Simulation summary

monoclinic BiNiLaBaO$_{6}$ in Cm, monoclinic / r²SCAN+SOC / calculated HOMO-LUMO energy gap ΔE$_{HL}$ 0.070 eV
monoclinic chromium pentafluoride in C2/c, monoclinic, neutral F monovacancy (site 3 of 3), simulation box of 36 atoms / HSE03 / calculated HOMO-LUMO energy gap ΔE$_{HL}$ 1.527 eV / total magnetization of the cell 7 Bohr magnetons / highest spin moment of any atom 1.653 Bohr magnetons
orthorhombic SiGe in Pmmn, orthorhombic, neutral interstitial Li atom, simulation box of 32 atoms / DFT-PBEsol / calculated HOMO-LUMO energy gap ΔE$_{HL}$ 0.000 eV
beta-copper gallium oxide, In substituting for Ga, with 6.25% indium / DFT-PBEsol / calculated HOMO-LUMO energy gap ΔE$_{HL}$ 0.168 eV
antiperovskite SnCa$_{3}$O in Pm$\bar{3}$m, cubic, Ba substituting for Ca, 1/21 substitution / AM05 (remark: doubtful: the k-points may have missed a band edge, or a crossing of bands) / calculated HOMO-LUMO energy gap ΔE$_{HL}$ 0.136 eV
cubic NiUBa$_{2}$O$_{6}$ in Fm$\bar{3}$m, cubic, Cl substituting for O, 1/18 substitution / DFT-HSE06 / calculated HOMO-LUMO energy gap ΔE$_{HL}$ 2.253 eV / total magnetization of the cell 7 Bohr magnetons / highest spin moment of any atom 1.705 Bohr magnetons
triclinic Sb$_{12}$Se$_{2}$Te$_{21}$ in P1, triclinic, near configuration / r²SCAN+D3(BJ) / calculated HOMO-LUMO energy gap ΔE$_{HL}$ 0.000 eV
monoclinic silica in C2, monoclinic, vanadium substituting for Si (site 4 of 4), with 5% vanadium / DFT-HSE06 / calculated HOMO-LUMO energy gap ΔE$_{HL}$ 2.925 eV / total magnetization of the cell 1 Bohr magnetons / highest spin moment of any atom 0.721 Bohr magnetons
monoclinic tungsten(VI) oxide in P2$_{1}$/c, monoclinic, Lu substituting for W (site 2 of 2), 1/8 substitution / DFT-HSE06 / calculated HOMO-LUMO energy gap ΔE$_{HL}$ 1.722 eV / total magnetization of the cell 3 Bohr magnetons / highest spin moment of any atom 0.767 Bohr magnetons
orthorhombic PdRb$_{2}$Cl$_{3}$I in Amm2, orthorhombic, neutral Cl monovacancy (site 1 of 2), simulation box of 28 atoms / PBE0 / calculated HOMO-LUMO energy gap ΔE$_{HL}$ 2.300 eV / total magnetization of the cell 1 Bohr magnetons / highest spin moment of any atom 0.665 Bohr magnetons
kesterite-type SnCu$_{2}$MgSe$_{4}$, Bi substituting for Sn, 1/4 substitution / DFT-PBEsol / calculated HOMO-LUMO energy gap ΔE$_{HL}$ 0.000 eV
TiHf$_{2}$S$_{5}$Se, neutral S monovacancy (site 3 of 5) in a sheet, simulation box of 27 atoms / DFT-HSE06 / calculated HOMO-LUMO energy gap ΔE$_{HL}$ 0.677 eV / total magnetization of the cell 2 Bohr magnetons / highest spin moment of any atom 0.749 Bohr magnetons